Calculations on B(Se) in ordered ZnSe₀.₂₅S₀.₇₅ (space group #215) (ordered phase of the alloy, optimal growth conditions for incorporation, chemical potentials of -0.04 eV (B) and -1.7 eV (Se) relative to their elemental references) with r²SCAN with HSE06 band edges (remark: not checked against measurements) yield a defect formation energy ΔHD,q (q = +3, EF = EV) of 1.29 eV, a defect formation energy ΔHD,q (q = +2, EF = EV) of 2.47 eV, a defect formation energy ΔHD,q (q = +1, EF = EV) of 3.35 eV, a defect formation energy ΔHD,q (q = 0, EF = EV) of 4.43 eV, a defect formation energy ΔHD,q (q = -1, EF = EV) of 5.62 eV and a defect formation energy ΔHD,q (q = -2, EF = EV) of 7.94 eV.
Calculations on the dissociation step cyclo[C(CH₂CH₃)(SiI₃)CHCHCHCH]_ads → CpEt_ads + SiI₃_ads on the CoSi₂(110) slab with Co and Si in its terminating layer with harmonic transition-state theory on rev-vdW-DF2 (remark: this method missed its lab check on barriers) yield a log10 of the forward rate coefficient in s⁻¹ at 200 °C of 8.5, a log10 of the forward rate coefficient in s⁻¹ at 300 °C of 9.0, a log10 of the forward rate coefficient in s⁻¹ at 400 °C of 9.4, a log10 of the backward rate constant in site⁻¹ s⁻¹ at 300 °C and unit coverages of -5.9 and a log10 of the reactive sticking coefficient at 300 °C of -0.1.
Calculations on Ce(Dy) in dysprosium oxide (space group #206) (Wyckoff 8a site, 6-fold coordinated by O, mean neighbour distance 2.28 Å) with G₀W₀@r²SCAN + r²SCAN relaxation energies (remark: less sure for a partly filled d or f shell; the host's gap may be too narrow; not converged with the cell's size; not checked against measurements) yield an E(+/0) - E_VBM of 3.25 eV.
With r²SCAN on HSE06 geometries, we obtain for the C(Al)–La(Al) pair in alpha-alumina (charge 0, spin 1/2, about C1 symmetry, nucleus: Al with 6 O at 1.76 to 2.05 Å, 2.44 Å from the atom with the most spin) (remark: the isotropic part lacks core polarization) a ²⁷Al isotropic hyperfine coupling constant of 13.7 MHz and an axial part b of the aluminum-27 hyperfine interaction (A∥ = A_iso + 2b) of 1.15 MHz.
With PBEsol on HSE06 geometries, we obtain for the C(N)–Zr(Al) pair in aluminum nitride (charge +1, spin 1/2, about C3v symmetry, nucleus: N with 4 Al at 1.89 to 1.90 Å, 2.94 Å from the atom with the most spin, mean of 3 alike) a ¹⁴N isotropic hyperfine coupling constant of 3.70 MHz, a ¹⁴N dipolar HFCC A_dip (A∥ = A_iso + 2A_dip) of 3.38 MHz and a Voronoi spin population of the atom of 0.065 electrons.
With harmonic transition-state theory on optB88-vdW//rev-vdW-DF2, we obtain for the reaction MoCp(CO)2(NO)* → Mo(CO)2(NO)* + (Cp)* on Mo(321) precovered with 10.8 H per nm² (periodic surface cell of 1.67 square nanometres) (remark: the same calculation in rev-vdW-DF2 missed its lab check on clean surfaces' barriers; an adsorbed state may be short-lived; the barrier may be far too high, as the path may not begin at the reactant's lowest pose; only an estimate, as no saddle converged; may be too fast, as any rise to the separated fragments isn't counted) a log10 of the forward rate coefficient in s⁻¹ at 200 °C of -15.5, a log10 of the forward rate coefficient in s⁻¹ at 300 °C of -10.4 and a log10 of the forward rate coefficient in s⁻¹ at 400 °C of -6.9.
Calculations on the Al(La)–Y(La) pair in hexagonal lanthanum oxide (space group #164) (charge -1, spin 1/2, about Cs symmetry, nucleus: La with 7 O at 2.37 to 2.82 Å, 5.21 Å from the atom with the most spin) with hybrid DFT (HSE06) (remark: the isotropic part lacks core polarization) yield a smallest-magnitude principal value of the HFC tensor A(¹³⁹La) of -1.91 MHz, an intermediate-magnitude principal value of the ¹³⁹La hyperfine tensor of -12.2 MHz and a principal ¹³⁹La hyperfine coupling of largest magnitude of -13.9 MHz.
Calculations on a vacant oxygen site near the boundary between the HfO₂ overlayer and gallium-terminated GaAs(001) (2.3 Å into the amorphous HfO2 from interface 2, the lower cation-terminated (001) face of GaAs against HfO2, at a site bonded to 3 Hf) with HISS (remark: one site in one model; shallow levels aren't counted; the defect moves or rebonds away from this site; a lower structure may be missing) yield a stable charge state across the GaAs band gap of 2 e.
With DFT (r2SCAN), we obtain for an In atom (with a share of the trapped electrons; neighbours O at 2.11, 2.19, 2.26 and 2.57 Å; nearest metal Zn at 2.57 Å; 1.8 Å from the defect) at an O vacancy holding one H (charge -1; as H on metal; the missing O was bonded to 1 In and 2 Zn; nearest metals Zn at 1.2 Å, In at 1.8 Å, Zn at 2.0 Å, Zn at 3.2 Å and Zn at 3.3 Å) in amorphous In-Ga-Zn oxide (In:Ga:Zn = 2:1:3) (remark: such values missed their lab check, which had only other elements; a learned potential made the glass; it may ionize in a larger cell; metals trap two of the electrons, and in HSE06 such forms are almost never as stable as charge +1) a C_Q (e²qQ/h) of ¹¹⁵In of 431 MHz and a ηQ of 0.78.
Calculations on an ordered monolayer of the alkyne C8H6 (R-C≡CH → RCC* + ½ H2, R = phenyl) on bare Pt(111) (5 molecules per nm², 2 per cell) with r²SCAN+rVV10 on rev-vdW-DF2 geometries (remark: not checked against measurements) yield a work function of the bare surface of 5.83 eV.
Calculations on Be-doped 4H-SiC (P6₃mc, 1.3×10²¹ cm⁻³, 2.78% of C sites substituted) (neutral dopants periodically arranged on quasi-cubic sites (4 Si neighbors, symmetry 3m), undoped lattice constants from r2SCAN, SOC omitted) with DFT (r2SCAN) (remark: not checked against measurements; another form is close in energy, and other methods may prefer it; one dopant per cell can't show mixed charge states) yield a number of free carriers each dopant contributes to the host bands of 0.00.
With optB88-vdW//rev-vdW-DF2, we obtain for Al(iPr-amd)(CH₃)* → Al(CH₃)* + iPr-amd* over Al-terminated NiAl(100) (iPr-amd: N,N'-diisopropylacetamidinate) (remark: the same calculation in rev-vdW-DF2 missed its lab check; DFT didn't follow the whole path) a reaction barrier measured from the adsorbed reactant of 0.98 eV.
With DFT-PBEsol, we obtain for the band of the Mo-H stretch of MoH bonded to three Cl and O (one mode per cell) at the reacting site after the step O-MoCl4* + SiH4 → O-MoHCl3* + SiH3Cl (earlier: MoCl5 binds at O-H and loses Cl as HCl) on hydroxylated α-cristobalite SiO₂(101) (single silanols, 4.9 OH/nm²) (slab model with a cell area of 1.6 nm²) (remark: not checked against measurements; the product may have lower forms) an IR intensity per cell with the field normal to the surface of 3.8 km/mol.
With LAK on r²SCAN+rVV10 geometries, we obtain for 2H-MoS2 (P63/mmc) with Re on 3.12% of the Mo sites (5.8×10²⁰ cm⁻³) (bulk layered crystal, periodic array of neutral dopants, at the undoped r2SCAN+rVV10 lattice, no spin-orbit coupling) (remark: not checked against measurements) a total magnetization per dopant atom of 0.73 Bohr magnetons, a Re magnetic moment of 0.29 Bohr magnetons and a magnetic moment on the atoms neighboring Re of 0.02 Bohr magnetons.
With B3LYP-D4/C-PCM, we obtain for the sixth transition state in the aqueous cleavage of the Si-N bond of Si(NH2)2F-N(SiH3)2 (a cluster model of silicon nitride) by water (helped by NH3) (3 further explicit waters, etchant at 1 mol/L, associative path; at this point: H transfer) a Si–N distance to the leaving group of 1.955 Å and an imaginary frequency magnitude of 378 cm⁻¹.
With detailed balance with unit sticking on RPBE//rev-vdW-DF2, we obtain for BH₂N(C(CH₃)(NCH₃))(CH₃) on Ru(101̄1) (remark: the same calculation in rev-vdW-DF2 missed its lab check on binding energies; a lower, chelated state may have been missed) a base-10 logarithm of the desorption rate constant in s⁻¹ at 200 °C of 2.4.
Calculations on the reaction Rh(acac)(cod)* → Rh(cyclo[CH2CH2CHCHCH2CHCHCH])(acac)* + H* on Rh(211) precovered with 7.9 NH per nm² (1.78 nm² cell, acac: acetylacetonate, cod: 1,5-cyclooctadiene) with rev-vdW-DF2 (remark: this method missed its lab check on clean surfaces' barriers; the surface itself rearranges; the clean surface was searched harder than the layer; it binds differently on the clean surface) yield a change in apparent activation energy relative to the clean surface, both measured from the gas phase of 3.16 eV.
Calculations on H transfer from adsorbed H₂O₂ to adsorbed acac, giving Hacac* + OOH*, on Cu(111) (Hacac: acetylacetone (enol), acac: acetylacetonate) with rev-vdW-DF2 yield a d(O–H) at the transition state for the bond being cleaved of 1.40 Å, a forming O-H bond distance at the TS of 1.10 Å, an abs(ν_imag) at the TS, rigid slab of 103 cm⁻¹, a net Bader charge of the adsorbate at the transition state of -0.70 e and a zero-point energy correction to the forward activation energy of -0.04 eV.
Calculations on interstitial Ga in amorphous Al₃O₃N (defect charge 0, energetically preferred site of each cell, arithmetic mean over cells) with DFT (r2SCAN) (remark: not checked against measurements; a learned potential made the glass; charge or spin leaves the guest in some cells) yield an incorporation energy with respect to bulk Ga of 2.92 eV and a solution energy with a gas-phase Ga atom as reference of 0.09 eV.
Calculations on a Ga atom (neighbours O at 1.86, 1.88, 1.92, 2.01, 2.12 and 2.17 Å; nearest metal Ga at 2.93 Å; 3.55 Å from the defect) at interstitial H (charge +1; as a hydroxyl; nearest metals Ga at 2.4 Å, Ga at 2.5 Å, Zn at 2.5 Å, Ga at 2.6 Å and Ga at 3.4 Å) in amorphous Ga-Zn oxide (Ga:Zn = 2:1) with LAK on r²SCAN geometries (remark: such values missed their lab check; a learned potential made the glass; includes a lasting rearrangement of the glass) yield a ⁷¹Ga C_Q of 29.3 MHz and a ηQ of 0.62.
Calculations on Pd(C) in tantalum hemicarbide (space group #164) with DFT (r2SCAN) (remark: not checked against measurements) yield a solution energy of Pd relative to bulk Pd and diamond of 7.13 eV.
With DFT (r2SCAN), we obtain for an extra Cl atom in amorphous TiN (in one cell, at the most stable site, with nearby atoms Ti 2.37, Ti 2.46, Ti 2.53, Ti 2.61, N 2.67, Ti 2.77 Å away) (remark: a most stable site has a host atom moved to another place, and a lower one may have been missed; a learned potential made the glass) an AIM charge of Cl of -0.81 e, an approximate volume change per added Cl atom of 9.5 Å^3 and a maximum host-atom displacement d_max (found for titanium) of 4.06 Å.
Calculations on vacancy-mediated Au diffusion in titanium silicon carbide (space group #194) (substitutional on the Si site, paired with V_Si) with optB86b-vdW on r²SCAN geometries (remark: the same calculation in r2SCAN missed its lab check; diffusion in real samples may be far faster) yield an Ea for diffusion, equilibrium cv, vs. bulk Si of 2.91 eV.
Calculations on interstitial C (charge +2; 5.2 Å into the amorphous SiO2 from the interface; nearest its centre are C at 0.0 Å, O at 1.1 Å and Si at 2.0 Å) in a stack of SiO₂/4H-SiC(11̄00) with PBEsol on HSE06 geometries (remark: atoms' shifts narrowly missed their lab check; one small model of the interface; atoms move off their sites) yield a defect-induced initial-state O 1s core-level shift for one atom 3.4 Å from the defect center of 1.19 eV, a defect-induced Si 2p XPS binding energy shift in the initial-state approximation for the one atom of the lower-valued of 2 types located 3.7 Å from the center of the defect of 0.92 eV, an initial-state Si 2p BE shift due to the defect for the atom with the higher of 2 distinct values 3.7 Å from its center of 1.43 eV, a defect-induced O 1s XPS binding energy shift in the initial-state approximation for the one atom of the lower-valued of 2 types located 3.8 Å from the center of the defect of 0.66 eV, an initial-state O 1s BE shift due to the defect for the atom with the higher of 2 distinct values 3.8 Å from its center of 0.94 eV and a defect-induced O 1s core-level binding energy shift (initial-state approximation, mean of 2 atoms at 3.9 Å from the defect centre, lower-valued of 2 groups there) of 0.74 eV.
With hybrid DFT (HSE06), we obtain for Pt on Si's site next to interstitial F in diamond cubic Si (space group Fd-3m) (net spin 1 μB at charge 0 and 0 μB at charge -1, in a metastable form at charge -1) (remark: such energies were too low in their lab check) a vertical photoionization energy for electron emission from charge state -1 of 0.31 eV, an Eem for hole capture at q = -1 (vertical, if radiative) of 0.83 eV and a vertical optical ionization energy, hole to the valence band, initial charge state 0 of 1.11 eV.
With LC-ωPBE-D3(BJ)/SMD//B3LYP-D4, we obtain for the aqueous oxidation of the Si-Ge bond of Si(OH)-Ge at a corner of a ten-atom cage cut from silicon and capped with H, as on a (111) face, with Si elsewhere (a cluster model of SiGe) by peracetic acid (1 M etchant, +3 explicit H2O, multi-step oxidation) (remark: this method missed its lab check; ωB97M-V's barriers for Ge and SiGe are far above those from measured etch rates) a ΔG‡ at 25 °C (maximum rise in G from the reactants or any prior minimum) of 108.6 kJ/mol and a log₁₀(k_TST/s⁻¹) per bond (25 °C, [etchant] = 1 M) of -6.2.
Calculations on the reaction SbH3(g) → SbH2* + H* (dissociative adsorption; SbH2 goes to the In atom and H to the P atom) at two bonded surface atoms (bare In and bare P) on clean InP(110) slab (computational cell spanning 1.47 nm^2) with r²SCAN+rVV10 yield a length of the newly formed Sb–In bond in the product of 2.82 Å and a length of the newly formed H–P bond in the product of 1.42 Å.
With PBEsol ΔSCF on r²SCAN+rVV10 geometries, we obtain for a surface Hf atom (bonded to 6 O, and to Cl of the adsorbate; 1.9 Å below the adsorbate-free surface's top heavy atom; one of 2 alike) beside reacted PCl3 (split into Cl2P (on Hf and O) and Cl (on Hf)) on hydroxylated monoclinic HfO2(-111), with 2.3 terminal OH and 2.3 bridging OH per nm² (coverage 0.76 per nm²) (remark: its lab check passed, but had no case like this; other products may be lower; less sure for a transition metal in a compound) an EB(Hf 4f7/2) − EB(substrate Hf 4f7/2) of 0.02 eV.
With LAK on r²SCAN geometries, we obtain for an O atom (neighbours Ga at 1.79 Å (which has 3 O), Zn at 1.93 Å (4 O), Zn at 2.08 Å (3 O); 2.2 Å from the defect) at an O vacancy holding one H (charge 0; as H on metal; the missing O was bonded to 2 Ga and 2 Zn; nearest metals Zn at 1.7 Å, Zn at 2.0 Å, Ga at 2.2 Å, Ga at 2.4 Å and Zn at 3.4 Å) in amorphous InGaZnO4 (remark: a learned potential made the glass; this form is never the stable one in HSE06) a site-projected s spin magnetisation (PAW sphere) of 0.005 electrons and a p component of the local spin magnetization in the PAW sphere of 0.083 electrons.
Calculations on the P(Ge)–Vac(Ge) pair in germanium (lattice parameters fixed at measured values, defect charge -2, total spin 1/2, approximate point group Cs) with hybrid DFT (HSE06) (remark: probably depends on the cell's size; sensitive to the k-mesh) yield a summed spin population Σρ(Ge) of 0.99 electrons and a summed spin population Σρ(P) of 0.01 electrons.
Calculations on the gas-phase oxidative addition Ru(dmbd)(CO)2 + CH3OH → RuH(CH3O)(dmbd)(CO)2 (dmbd: 2,3-dimethylbutadiene) with PW6B95-D3(BJ)//ωB97X-D3(BJ) (remark: the same calculation in ωB97M-V missed its lab check on transition metals' reaction enthalpies; a species has a lower, rearranged form) yield a ΔrH(298 K) of 7.6 kJ/mol.
Calculations on interstitial H near the a-HfO₂/a-Al₂O₃ interface (amorphous HfO₂ layer, 5.8 Å away from interface 1, bonded to 1 oxygen when the charge is +1 and to 3 hafnium when it is -1) with hybrid DFT (HSE06) (remark: one site in one model; its depth differs with its charge; this method missed its lab check) yield a (+1/-1) charge transition level above the a-HfO₂ VBM of 4.15 eV, an energy from the +1/-1 transition level up to the amorphous HfO₂ CBM of 1.40 eV, a (+1/-1) charge transition level above the a-Al₂O₃ VBM of 4.33 eV and an energy from the +1/-1 transition level up to the amorphous Al₂O₃ CBM of 1.11 eV.